Calculated properties

α-cristobalite SiO2(101) with a single-silanol density of 4.9 nm⁻², reaction Ga-O-H* + SiH(NMe2)3 → Ga-O-SiH(NMe2)2* + HNMe2 (next cycle's ligand exchange; following O-H* + GaMe3 → O-GaMe2* + CH4 and then O-GaMe2* + H2O → O-GaMe(OH)* + CH4 and then O-GaMe(OH)* + H2O → O-Ga(OH)2* + CH4; the grafted Ga is bonded to one O and one OH of the surface), periodic cell with a 1.63 nm² cross section; rev-vdW-DF2//r²SCAN+rVV10 (remark: not checked against measurements; includes a rearrangement of the surface; the starting surface has a lower form); energy change on reactant adsorption (adsorbed minus separated) -1.21 eV